Simulation summary

With EAM (force field), we obtain for Co4NiAl5 [P4/mmm] (remark: without LO-TO splitting) a highest phonon wavenumber at q = 0 (without LO–TO splitting) of 301 cm-1.
With r2SCAN, we obtain for SrCd$_2$As$_2$ [P$\bar{3}$m1, #164] (-0.8% strain applied along the [0001] axis) (remark: without LO-TO splitting) a highest phonon wavenumber at q = 0 (without LO–TO splitting) of 166 cm-1.
Calculations on MgMoN2 [P63mc] with PET-OMAD-S (machine-learned potential) (remark: without LO-TO splitting) yield a highest phonon wavenumber at q = 0 (without LO–TO splitting) of 819 cm-1.
With MACE-MPA-0 (machine-learned potential), we obtain for Sr$_2$CaAl$_7$ [P$\bar{4}$m2, #115] (remark: without LO-TO splitting) a highest phonon wavenumber at q = 0 (without LO–TO splitting) of 313 cm-1.
With PET-OMat-S (machine-learned potential), we obtain for Mg$_4$In$_3$Ge [P4/mmm, #123] (remark: without LO-TO splitting) a highest phonon wavenumber at q = 0 (without LO–TO splitting) of 190 cm-1.
With PET-OMat-S (machine-learned potential), we obtain for Cu$_3$Fe$_2$Co [Pm, #6] (remark: without LO-TO splitting) a highest phonon wavenumber at q = 0 (without LO–TO splitting) of 270 cm-1.
With PET-OMat-S (machine-learned potential), we obtain for TiRh5Ni2 [I4/mmm] (remark: without LO-TO splitting) a highest phonon wavenumber at q = 0 (without LO–TO splitting) of 247 cm-1.
Calculations on PtAl$_4$Sn [P4/mmm, #123] with PET-OMat-S (machine-learned potential) (remark: without LO-TO splitting) yield a highest phonon wavenumber at q = 0 (without LO–TO splitting) of 299 cm-1.
With PET-OMat-S (machine-learned potential), we obtain for NiAuSb4 [P4/mmm] (remark: without LO-TO splitting) a highest phonon wavenumber at q = 0 (without LO–TO splitting) of 128 cm-1.
With PET-MAD-S 1.6 (machine-learned potential), we obtain for Si$_4$CSn$_3$ [Pmm2, #25] (remark: without LO-TO splitting) a highest phonon wavenumber at q = 0 (without LO–TO splitting) of 713 cm-1.
With r2SCAN+rVV10, we obtain for C$_{10}$HgMn$_2$O$_{10}$ [P$\bar{1}$, #2] (+3% equibiaxial strain in (010)) (remark: without LO-TO splitting) a highest phonon wavenumber at q = 0 (without LO–TO splitting) of 2129 cm-1.
Calculations on FeCo$_3$Al$_2$ [P4/mmm, #123] with MACE-MPA-0 (machine-learned potential) (remark: without LO-TO splitting) yield a highest phonon wavenumber at q = 0 (without LO–TO splitting) of 344 cm-1.
With SevenNet-0+D3(BJ) (machine-learned potential), we obtain for Gd$_2$Zr$_2$O$_7$ [C2/m, #12] (remark: without LO-TO splitting) a highest phonon wavenumber at q = 0 (without LO–TO splitting) of 803 cm-1.
With vdW-DF-cx, we obtain for Li2NiIn [F-43m] (remark: without LO-TO splitting) a highest phonon wavenumber at q = 0 (without LO–TO splitting) of 435 cm-1.
With Stillinger-Weber (force field), we obtain for ordered Hg$_{0.5}$Zn$_{0.5}$S [R3m, #160] (remark: without LO-TO splitting) a highest phonon wavenumber at q = 0 (without LO–TO splitting) of 450 cm-1.
Calculations on InAl6BN8 [P3m1] with PET-OMat-S (machine-learned potential) (remark: without LO-TO splitting) yield a highest phonon wavenumber at q = 0 (without LO–TO splitting) of 1115 cm-1.
Calculations on Ti5Co6Ni [Immm] with MACE-MPA-0 (machine-learned potential) (remark: without LO-TO splitting) yield a highest phonon wavenumber at q = 0 (without LO–TO splitting) of 295 cm-1.
Calculations on Sc$_4$FeZn [P4/mmm, #123] with PBEsol (remark: without LO-TO splitting) yield a highest phonon wavenumber at q = 0 (without LO–TO splitting) of 286 cm-1.
With HSEsol, we obtain for HgTaNi2 [P4/mmm] (remark: without LO-TO splitting) a highest phonon wavenumber at q = 0 (without LO–TO splitting) of 235 cm-1.
With PBEsol, we obtain for Ca$_4$AsSe$_2$Cl [I4/mmm, #139] (remark: without LO-TO splitting) a highest phonon wavenumber at q = 0 (without LO–TO splitting) of 218 cm-1.
With GFN1-xTB (tight binding), we obtain for NbW$_3$S$_7$Se [P3m1, #156] (remark: without LO-TO splitting) a highest phonon wavenumber at q = 0 (without LO–TO splitting) of 448 cm-1.
Calculations on NbMoSi$_3$C$_5$ [R3m, #160] with SevenNet-l3i5 (machine-learned potential) (remark: without LO-TO splitting) yield a highest phonon wavenumber at q = 0 (without LO–TO splitting) of 840 cm-1.
With PBEsol, we obtain for CaCoPtSi$_2$ [I$\bar{4}$m2, #119] (remark: without LO-TO splitting) a highest phonon wavenumber at q = 0 (without LO–TO splitting) of 410 cm-1.
Calculations on C4H21NO6 [P21/m] with rVV10 (remark: doubtful: the cell isn't fully relaxed; without LO-TO splitting) yield a highest phonon wavenumber at q = 0 (without LO–TO splitting) of 3313 cm-1.
With PBEsol, we obtain for BaMgC$_2$N$_4$ [R$\bar{3}$m, #166] (remark: without LO-TO splitting) a highest phonon wavenumber at q = 0 (without LO–TO splitting) of 2204 cm-1.
Calculations on PbZrN$_2$ [R$\bar{3}$m, #166] with PBEsol (remark: without LO-TO splitting) yield a highest phonon wavenumber at q = 0 (without LO–TO splitting) of 545 cm-1.
Calculations on RuNb$_2$Cr$_2$N$_5$ [Imm2, #44] with MACE-MPA-0 (machine-learned potential) (remark: without LO-TO splitting) yield a highest phonon wavenumber at q = 0 (without LO–TO splitting) of 459 cm-1.
With SevenNet-l3i5+D3(BJ) (machine-learned potential), we obtain for Zn$_4$PbGeO$_8$ [C2/m, #12] (remark: without LO-TO splitting) a highest phonon wavenumber at q = 0 (without LO–TO splitting) of 607 cm-1.
With GFN1-xTB (tight binding), we obtain for Pd$_7$Cu [I4/mmm, #139] (remark: without LO-TO splitting) a highest phonon wavenumber at q = 0 (without LO–TO splitting) of 188 cm-1.
Calculations on Ru$_3$Mo$_3$Ni$_2$ [P4mm, #99] with HSE06 (remark: without LO-TO splitting) yield a highest phonon wavenumber at q = 0 (without LO–TO splitting) of 256 cm-1.
With PBEsol, we obtain for Sr$_2$Pd$_3$MgBi$_4$ [P$\bar{4}$m2, #115] (remark: without LO-TO splitting) a highest phonon wavenumber at q = 0 (without LO–TO splitting) of 248 cm-1.
With PBEsol, we obtain for Sc3Pd2Hg [P4/mmm] (remark: without LO-TO splitting) a highest phonon wavenumber at q = 0 (without LO–TO splitting) of 233 cm-1.